Calculated properties

According to r2SCAN+rVV10 shifted to the HSE06 gap, triclinic C16H12O5S in P-1, no. 2 has a static index of refraction (electronic only) of 1.80, a high-frequency dielectric constant ε_∞ of 3.25, a refractive index at a wavelength of 589 nm of 1.86, a double refraction at long wavelengths of 0.282, a birefringence at a wavelength of 589 nm of 0.334 and an Abbe value of 18.

According to r2SCAN shifted to the HSE06 gap, rhombohedral Gd2O12S3 in R-3c, no. 167 has a static index of refraction (electronic only) of 1.49, a high-frequency dielectric constant ε_∞ of 2.22, a refractive index at a wavelength of 589 nm of 1.50, a double refraction at long wavelengths of 0.003, a birefringence at a wavelength of 589 nm of 0.004 and an Abbe value of 85.

At the r2SCAN shifted to the HSE06 gap level, rhombohedral K2O12SnTe3 in R-3m, no. 166 shows a static index of refraction (electronic only) of 1.79, a high-frequency dielectric constant ε_∞ of 3.22, a refractive index at a wavelength of 589 nm of 1.83, a double refraction at long wavelengths of 0.022, a birefringence at a wavelength of 589 nm of 0.023 and an Abbe value of 30.

According to r2SCAN shifted to the HSE06 gap, rhombohedral EuIrO6Sr3 in R-3c, no. 167 has a static index of refraction (electronic only) of 2.25, a high-frequency dielectric constant ε_∞ of 5.05, a refractive index at a wavelength of 589 nm of 2.56, a double refraction at long wavelengths of 0.497, a birefringence at a wavelength of 589 nm of 1.728 and an absorption threshold for vertical transitions at α = 1 μm⁻¹ of 1.67 eV.

According to r2SCAN+rVV10 shifted to the HSE06 gap, triclinic C13H14N6O6 in P-1, no. 2 has a static index of refraction (electronic only) of 1.74, a high-frequency dielectric constant ε_∞ of 3.03, a refractive index at a wavelength of 589 nm of 1.78, a double refraction at long wavelengths of 0.417, a birefringence at a wavelength of 589 nm of 0.466 and an Abbe value of 25.

At the r2SCAN+rVV10 shifted to the HSE06 gap level, C10H14CdN4O4 in P-1 shows a static index of refraction (electronic only) of 1.67, a high-frequency dielectric constant ε_∞ of 2.78, a refractive index at a wavelength of 589 nm of 1.69, a double refraction at long wavelengths of 0.240, a birefringence at a wavelength of 589 nm of 0.257 and an Abbe value of 42.

According to r2SCAN+rVV10 shifted to the HSE06 gap, monoclinic C10H12CuN6S2 in P21/c, no. 14 has a static index of refraction (electronic only) of 1.76, a high-frequency dielectric constant ε_∞ of 3.09, a refractive index at a wavelength of 589 nm of 1.79, a double refraction at long wavelengths of 0.268, a birefringence at a wavelength of 589 nm of 0.297 and an Abbe value of 30.

According to r2SCAN shifted to the HSE06 gap, monoclinic AlAs3CsH5O12 in Cc, no. 9 has a static index of refraction (electronic only) of 1.64, a high-frequency dielectric constant ε_∞ of 2.70, a refractive index at a wavelength of 589 nm of 1.66, a double refraction at long wavelengths of 0.015, a birefringence at a wavelength of 589 nm of 0.015 and an Abbe value of 62.